DFT results

gas-phase dissociation Sb(SiMe3) → Sb + SiMe3 | r2SCAN-D4//ωB97X-D3(BJ) (remark: not checked against measurements) | bond strength (BDE, 0 K): 2.26 eV
cubic PdAl2 (Fm-3m), single-crystalline, (110) top surface, in-plane current with I ⟂ [1-10], specularity parameter p = 0 at all surfaces | r2SCAN + a Boltzmann size-effect model (remark: not checked against measurements; its bulk resistivity comes from a calculation that missed its lab check) | film resistivity ρ at t = 5 nm, T = 295 K: 11.9 μΩ cm | film resistivity ρ at t = 10 nm, T = 295 K: 9.45 μΩ cm | film resistivity ρ at t = 20 nm, T = 295 K: 7.97 μΩ cm
rhombohedral NiO2 (R-3m) | rev-vdW-DF2 | nearest-neighbour Ni-Ni distance: 2.806 Å | minimum Ni-O distance: 1.875 Å | nearest-neighbour O-O distance: 2.487 Å
monoclinic InGaZnO4 (P2/m), Au-on-Ga substitution (Au(Ga)), Ga and Zn ordered in rows, charge +1, spin 1/2, about Cs symmetry, nucleus: Au with 5 O at 1.98 to 2.24 Å, part of the defect, 2.24 Å from the atom with the most spin | PBEsol on HSE06 geometries (remark: transition-metal guests' couplings missed their lab check; the orbital term is left out, and may be large) | ¹⁹⁷Au isotropic hyperfine coupling constant: 33.1 MHz | ¹⁹⁷Au anisotropic hyperfine coupling b (A∥ = a + 2b): 11.6 MHz
gaseous SbFCl2⁺, doublet, cation of: dichlorofluoroantimony | ωB97X-D3(BJ) | Sb–F separation: 1.851 Å | distance between the central Sb atom and a coordinating Cl atom: 2.241 Å | Cl–Sb–Cl interatomic angle: 111 ° | chlorine–antimony–fluorine angle: 104 °
gaseous AsH2 | PBE0-D3(BJ) | electric dipole moment: 0.19 D | energy of the highest-lying occupied molecular orbital: -6.86 eV | calculated HOMO-LUMO energy gap: 3.76 eV | ZPE correction to the electronic energy: 32.2 kJ/mol | S°(298 K): 225 J/(mol K) | strongest IR band position (harmonic): 2194 cm-1
N2H4 adsorbate on the clean (110) surface of molybdenum, undissociated, 0.89 molecules/nm² | RPBE (remark: the same calculation in r2SCAN+rVV10 missed its lab check) | ΔE_ads (negative means binding): -0.94 eV
ring-opening of surface-bound cyclo[CCHCHCHCH] into CHCHCHCHC* on the nitrogen/titanium-terminated (100) facet of TiN | RPBE//rev-vdW-DF2 | forward barrier Ea,fwd, referenced to the adsorbed reactant: 2.00 eV
α-cristobalite SiO2 (101) with silanol number αOH = 4.9 nm⁻² (single silanols), surface O atom (bonded to 2 Si, and to Hf of the adsorbate; 1.3 Å below the adsorbate-free surface's top heavy atom) beside intact adsorbed HfCl4, adsorbate coverage of 0.61 per nm² | PBEsol ΔSCF on r2SCAN+rVV10 geometries (remark: its lab check passed, but had no case like this) | binding energy Eb of the oxygen 1s level with respect to the vacuum level of the surface without adsorbates (calibrated to one measured line): 538.90 eV | O 1s relative binding energy (substrate line set to zero): 0.96 eV
MoO2Cl2 adsorbed on Si(100)-(2×1), with one H on each dimer atom, coverage 0.85 per nm², intact | r2SCAN+rVV10 (remark: at best metastable, as a reacted form is lower in r2SCAN+rVV10) | sum of the net atomic Bader charges over the adsorbate: -0.07 e | adsorbate-induced shift of the vacuum level: 0.07 eV
elimination of a neutral H atom from the gas-phase CO(OH)2⁺ cation, with rearrangement of the resulting HOCO2⁺, parent molecule: carbonic acid | ωB97M-V//ωB97X-D3(BJ) (remark: not checked against measurements; a structure keeps a stray imaginary mode) | dissociation energy (T = 0 K): 4.94 eV
amorphous In-Zn oxide (In:Zn = 1:1), O atom (bonded to 4 In; 2.99 Å from the defect) at an O vacancy holding two H (charge 0; as two H on metals; the missing O was bonded to 4 In; nearest metals In at 2.1 Å, In at 2.1 Å, In at 2.3 Å, In at 2.5 Å and In at 3.5 Å) | HSE06 on r2SCAN geometries (remark: such values missed their lab check; a learned potential made the glass; includes a lasting rearrangement of the glass) | ¹⁷O C_Q: 1.80 MHz
tetragonal W5Si3 (I4/mcm), Si vacancy (V(Si)) | PBEsol + transition-state theory with r2SCAN vibrations (remark: the same calculation in r2SCAN missed its lab check on diffusion in compounds) | log₁₀ of the defect's own diffusivity parallel to c (cm²/s, not multiplied by defect concentration) at 300 °C: -12.2
amorphous Al2O3 with 7.2 × 10¹⁴ F atoms/cm², etch step *AlF2 + HCl(g) → *AlF2-Cl + H (on 1 O) (HCl splitting its H-Cl bond), Al site starting with two Al–F bonds (1.65, 1.72 Å) and two Al–O bonds (1.79, 1.82 Å), 1.11 nm² periodic cell | r2SCAN+rVV10 (remark: one patch of a glass that a learned potential made; one site of one small amorphous model; the surface is metastable, as it has a lower form) | ΔE_ZPE, adsorbed reactant to TS: -0.02 eV | zero-point correction to the barrier measured from the separated reactants: 0.04 eV | zero-point energy correction to the adsorption energy prior to reaction: 0.06 eV | zero-point vibrational energy (ZPVE) contribution to the reaction energy from isolated reactants to product: 0.15 eV
atomic Br adlayer on the Sc/Si-terminated ScSi(010) surface (c < a < b), lateral cell area: 1.16 nm² | r2SCAN+rVV10//rev-vdW-DF2 (remark: not checked against measurements; the program warned about an electronic state) | average formation energy per adsorbate at a coverage of 0.9 nm⁻², relative to gas-phase Br2: -3.36 eV | average formation energy per adsorbate at a coverage of 2.6 nm⁻², relative to gas-phase Br2: -3.29 eV | average formation energy per adsorbate at a coverage of 3.4 nm⁻², relative to gas-phase Br2: -3.28 eV | average formation energy per adsorbate at a coverage of 5.2 nm⁻², relative to gas-phase Br2: -3.10 eV | average formation energy per adsorbate at a coverage of 6.0 nm⁻², relative to gas-phase Br2: -3.01 eV | average formation energy per adsorbate at a coverage of 6.9 nm⁻², relative to gas-phase Br2: -2.95 eV
InN, La-on-In substitution (La(In)), μi = μi(pure element) for every species | r2SCAN with HSE06 band edges (remark: an unsure finite-size correction; not checked against measurements) | defect formation energy with EF halfway between the VBM and CBM: -2.29 eV | energetically most favorable charge state, Fermi level halfway between VBM and CBM: 0.00 e
H2* dissociation to 2 H* on the Ru(10-15) surface covered with 2.4 EtCp per nm², lateral cell area: 1.69 nm² | rev-vdW-DF2 (remark: this method missed its lab check on clean surfaces' barriers; the clean surface's cell may differ in width) | transition-state energy relative to that on the clean surface, both referenced to the gas phase: 0.27 eV
amorphous Si2N2O with surface coverages of 1.7 nm⁻² for NH2, 3.4 nm⁻² for OH and 3.4 nm⁻² for NH, reaction O-H* + Hf(NMe2)4 → O-Hf(NMe2)3* + HNMe2 (with further changes of bonds; Hf(NMe2)4 = tetrakis(dimethylamido)hafnium), slab cell with a surface area of 1.18 nm² | rev-vdW-DF2//r2SCAN+rVV10 (remark: not checked against measurements; its edge-sharing tetrahedra may be unusually reactive; one patch of a glass that a learned potential made; other bonds change too; the slab has a lower form) | energy of the adsorbed products relative to the separated reactants: -1.89 eV | ΔE, separated reactants → separated products: -1.44 eV | energy required to desorb the gaseous product: 0.46 eV
a-Si3N4 with 4.3 NH2/nm² and 4.3 NH/nm², O atom (in CO2; bonded to C; accepting 2 H bonds from N) of reacted CO2 (turned into CH2NO2 (with NH2 from the slab, on Si)), adsorbate coverage of 0.86 per nm² | PBEsol ΔSCF on r2SCAN+rVV10 geometries (remark: its lab check passed, but had no case like this; one small patch, and a learned potential made the glass; the surface is metastable, as it has a lower form; other products may be lower) | binding energy Eb of the oxygen 1s level with respect to the vacuum level of the surface without adsorbates (calibrated to one measured line): 536.26 eV
gaseous V(NH2)4, name: tetraamidovanadium | binary-encounter-Bethe (BEB) theory on Hartree-Fock orbitals with an ωB97M-V threshold (remark: not checked against measurements; its ionization threshold is unsure; Hartree-Fock's electronic state may differ from DFT's) | total cross section for ionization by electron impact at 8 eV: 0.0472 Å² | total cross section for ionization by electron impact at 10 eV: 0.455 Å² | total cross section for ionization by electron impact at 12 eV: 1.16 Å² | total cross section for ionization by electron impact at 15 eV: 2.54 Å² | total cross section for ionization by electron impact at 20 eV: 5.45 Å² | total cross section for ionization by electron impact at 30 eV: 9.64 Å²
fluorine incorporated in place of oxygen in an amorphous oxide of In, Ga and Zn in the atomic ratio 5:1:6, on the oxygen site formerly bound to zinc at 1.99 and 2.12 Å and to indium at 2.05 and 2.31 Å, Fermi energy at the conduction band edge, with respect to ½F2 and ½O2 | r2SCAN (remark: a learned potential made the glass; not checked against measurements; one site in one model; in a larger cell the conduction band may take its electrons; includes a lasting rearrangement of the glass) | E^f (q = -1): 1.13 eV
the aqueous equilibrium [Cu(H2O)4]⁺ + C2F3O2⁻ ⇌ [Cu(C2F3O2)(H2O)3] + H2O, ligand, in any protonation state: trifluoroacetate | ωB97M-V/SMD//B3LYP-D4 with no outer waters (remark: this method missed its lab check; the method's mean absolute error on like measurements is 8.1 log units) | log10 of the association constant at 25 °C: 0.9 | standard Gibbs free energy of reaction at 25 °C: -5.3 kJ/mol
hexagonal CaPd5 (P6/mmm), after r2SCAN structural relaxation | r2SCAN + Boltzmann transport with a constant mean free path (remark: this method missed its lab check; the mean Hall coefficient's sign depends on the scattering that is assumed; the bands' parts of the mean Hall coefficient nearly cancel, so unequal scattering could change even its sign) | weak-field ordinary Hall coefficient at 295 K with the magnetic field along the a axis: -0.048 ×10⁻¹⁰ m³/C | weak-field ordinary Hall constant at 295 K for a c-axis field (positive if hole-like): 1.20 ×10⁻¹⁰ m³/C | ordinary RH at 295 K (low-field limit, directional average, negative if electron-like): 0.367 ×10⁻¹⁰ m³/C
γ-TiAl(110) slab with one I-for-Al substitution 2.7 Å from its Al-terminated surface, indices in the basis of the four-atom cell's lattice vectors | rev-vdW-DF2 (remark: this method missed its lab check on pure metals) | I_Al defect formation energy with chemical potentials fixed by gas-phase HI minus ½ H2 for I and the elemental solid for Al: 2.18 eV | energy of segregation from the corresponding site 5.5 Å deep to this site (negative if favorable): 0.02 eV
MgO, P-on-Mg substitution (P(Mg)) | r2SCAN with HSE06 band edges (remark: a further charge may be stable) | maximum stable charge state, q_max: 3 e | lowest charge state that is stable: 1 e
gas-phase dissociative ionization e⁻ + SiH3Et → SiH2Et + H⁺ + 2 e⁻ | r2SCAN-D4//ωB97X-D3(BJ) (remark: not checked against measurements) | 0 K thermochemical threshold energy: 17.34 eV
Si(OEt)4 adsorbed on bare W(110), coverage 0.88 per nm², reacted: split into SiC6H15O3 (on W) and C2H5O (on W), 1 Si-O bond opened | rev-vdW-DF2 (remark: the same calculation in r2SCAN+rVV10 missed its lab check; other products may be lower) | reactive adsorption energy from the gas (negative if exothermic): -2.72 eV
gas-phase ion-pair formation e⁻ + SnMeF3 → SnF3⁻ + CH3⁺ + e⁻ | PBE0-D3(BJ)//ωB97X-D3(BJ) (remark: not checked against measurements) | 0 K thermochemical threshold energy: 8.93 eV
H-passivated Si0.75Ge0.25(001)-2×1, except at the reaction site, pseudomorphic to Si with −1.0% in-plane strain, reaction Ge2H6(g) → GeH3* + GeH3* (dissociative adsorption; GeH3 goes to the Ge atom and GeH3 to the Si atom) at the two atoms of one dimer (bare Si and bare Ge), lateral cell area of 2.36 nm² | r2SCAN+rVV10 (remark: not checked against measurements; one random arrangement of the alloy) | adsorption energy before reaction (negative if bound): -0.59 eV | best-site reaction energy, separated reactants to product (best of the sites found): -2.39 eV
the gas-phase dissociative electron attachment e⁻ + InH(OiPr) → InH + OiPr⁻ | CCSD(T)//ωB97X-D3(BJ) (remark: not checked against measurements) | 0 K thermochemical threshold energy: 0.11 eV
GaN, N self-interstitial (N(i)), charge +1, Cs symmetry, atom: the defect's N, with 1 N and 2 Ga as neighbours | r2SCAN | Einstein frequency along the stiffest axis (all other atoms fixed): 1092 cm-1 | single-atom vibrational frequency along the axis of intermediate stiffness with all other atoms frozen: 604 cm-1 | Einstein-oscillator wavenumber ν̃_E for one atom vibrating along its axis of smallest force constant in an otherwise rigid lattice: 272 cm-1
Hf0.5Zr0.5O2:Cr (Pca2₁, 18.8% cation-site substitution, 4.69% of O sites vacant for charge balance), stress-free, Hf13Zr13Cr6O61 SQS supercell, one configuration | PBEsol | εr^S (static, mean): 24.2 | clamped static relative permittivity along a (long axis): 21.2 | ε22^S (static): 25.1 | low-frequency dielectric constant along [001], the polar axis, at constant strain: 26.4